Within PET-MAD-S 1.6 (machine-learned potential), a neutral C interstitial in ScTaB4 in Pmmm (24-atom cell, from the pure elements) is found to have an energy of formation of 4.93 eV. The neutral N vacancy (next to 1 Si) in rhombohedral Hf3Si3N8 in R3 (28-atom cell, from the pure elements) was studied in WC (remark: doubtful: it includes the strain energy of another functional's geometry), where its energy of formation equals 3.91 eV. Within GGA-PBEsol, a neutral Al vacancy (site 4 of 4) in InGaAl4P4As2 in C2 (48-atom cell, from the pure elements) is found to have an energy of formation of 4.35 eV. A neutral interstitial N atom in tetragonal CrNb2B2 in P4/mbm (30-atom cell, from the pure elements) was studied in GGA-PBE, where its energy of formation equals -0.50 eV. The neutral O vacancy (5-fold site) in hexagonal Be3SrO4 in P-62c (48-atom cell, from the pure elements) was studied in GGA-PBE, where its energy of formation equals 6.74 eV. A neutral In-on-La antisite in trigonal In2LaN3 in P-3m1 (24-atom cell, from the pure elements) was studied in PET-OMat-S (machine-learned potential), where its energy of formation equals 3.20 eV. Within MACE-MPA-0+D3(BJ) (machine-learned potential), the neutral O vacancy (next to 1 Hf and 1 Zr) in tetragonal ZrHf3O8 in I-42m (24-atom cell, from the pure elements) is found to have an energy of formation of 5.93 eV. A neutral Rb vacancy in RbAu3O2 in P-3m1 (36-atom cell, from the pure elements) was studied in PET-OMAD-S (machine-learned potential), where its energy of formation equals 2.32 eV. A neutral interstitial H atom in spinel cadmium gallate (28-atom cell, from the pure elements) was studied in PET-OMat-S (machine-learned potential), where its energy of formation equals 1.28 eV. The neutral Si vacancy (site 1 of 8) in monoclinic Si4C in Cm (30-atom cell, Si-rich) was studied in GGA-PBEsol, where its energy of formation equals 0.19 eV. A neutral As-on-Rh antisite in cubic Rh2As in Fm-3m (24-atom cell, As-rich) was studied in r²SCAN, where its energy of formation equals 1.77 eV. A neutral Se vacancy in Ga2SeS in P-6m2 (32-atom cell, from the pure elements) was studied in PET-OMat-S (machine-learned potential) (remark: doubtful: it includes the strain energy of another functional's geometry), where its energy of formation equals 2.31 eV. Within GGA-PBEsol, the neutral Ga vacancy (next to 1 C and 3 O) in trigonal Ga2CO in P3m1 (36-atom cell, from the pure elements) is found to have an energy of formation of -0.04 eV. Within SevenNet-0 (machine-learned potential), a neutral S-on-Te antisite (site 1 of 3) in trigonal MoWSTe3 in P3m1 (under +2.4% of biaxial strain in the (0001) plane (on the ordered crystal's own axes), 24-atom cell, from the pure elements) (remark: doubtful: it includes the strain energy of another functional's geometry) is found to have an energy of formation of -1.07 eV. Within GGA-PBEsol, the neutral Hf vacancy (next to 6 N) in cubic Hf4CN3 in Pm-3m (32-atom cell, from the pure elements) (remark: doubtful) is found to have an energy of formation of 3.07 eV. The neutral P vacancy (site 2 of 2) in monoclinic Al3SbP2 in Cc (36-atom cell, from the pure elements) was studied in GGA-PBE, where its energy of formation equals 3.92 eV. Within GGA-PBEsol, a neutral interstitial O atom in triclinic Ti4ZrHfN6 in P-1 (24-atom cell, from the pure elements) (remark: doubtful: it relaxed to a cell whose proportions differ from the given one's by over 8%) is found to have an energy of formation of 1.43 eV. Within LDA, the neutral Nb vacancy in rhombohedral NbZrCN in R3m (28-atom cell, from the pure elements) is found to have an energy of formation of 4.27 eV. A neutral interstitial O atom in hexagonal HgNa6Sb in P-6m2 (24-atom cell, from the pure elements) was studied in MACE-MPA-0 (machine-learned potential), where its energy of formation equals -3.94 eV. A neutral interstitial H atom in triclinic TeSe5 in P1 (36-atom cell, Te-rich) was studied in PBE+D3 (remark: doubtful: it includes the strain energy of another functional's geometry), where its energy of formation equals 1.00 eV. A neutral C vacancy (next to 6 Ta) in ZrTa4C5 in C2/m (30-atom cell, from the pure elements) was studied in GGA-PBE, where its energy of formation equals 0.51 eV. A neutral N vacancy (next to 3 Ge and 1 Si) in Ge3Si3N8 in R-3m (28-atom cell, from the pure elements) was studied in LAK (remark: doubtful: it includes the strain energy of another functional's geometry), where its energy of formation equals 4.33 eV. The neutral Nb vacancy in WC-type niobium nitride (36-atom cell, N-rich) was studied in LDA, where its energy of formation equals 0.83 eV. Within PBE+D3(BJ), a neutral In vacancy (site 3 of 3) in In5Ga2P7 in Cm (28-atom cell, from the pure elements) (remark: doubtful: it includes the strain energy of another functional's geometry) is found to have an energy of formation of 3.52 eV. Within PBE+D3(BJ), the neutral Ga vacancy in CuAu-ordered GaInSb2 (32-atom cell, from the pure elements) (remark: doubtful: it includes the strain energy of another functional's geometry) is found to have an energy of formation of 2.31 eV. Within GGA-PBEsol, a neutral Se vacancy in Zn2SeS in P-4m2 (under +2% of biaxial strain in the (001) plane, 32-atom cell, from the pure elements) is found to have an energy of formation of 3.61 eV. Within optB88-vdW, a neutral Se-on-Mo antisite (next to 6 S) in hexagonal MoSSe in P-6m2 (24-atom cell, from the pure elements) is found to have an energy of formation of 6.06 eV. Within PBE+D3(BJ), the neutral Bi vacancy (site 4 of 4) in triclinic InBi4SbTe9 in P1 (30-atom cell, from the pure elements) is found to have an energy of formation of 2.08 eV. Within r²SCAN, the neutral N vacancy (next to 4 Ti and 2 Zr) in tetragonal TiZrN2 in P4/mmm (under +1.5% of biaxial strain in the (001) plane, 32-atom cell, from the pure elements) (remark: doubtful: it includes the strain energy of another functional's geometry) is found to have an energy of formation of 3.06 eV. A neutral F interstitial in SnGeO4 in Cmmm (24-atom cell, from the pure elements) was studied in SevenNet-l3i5 (machine-learned potential), where its energy of formation equals 1.31 eV. The neutral N vacancy (next to 3 Hf and 3 Ta) in trigonal NbTaHf2N4 in P3m1 (32-atom cell, from the pure elements) was studied in GGA-PBE, where its energy of formation equals 2.94 eV. The neutral Br vacancy (site 1 of 2) in orthorhombic cesium tetrafluorobromate in Immm (24-atom cell, from the pure elements) was studied in SevenNet-l3i5 (machine-learned potential), where its energy of formation equals 4.89 eV.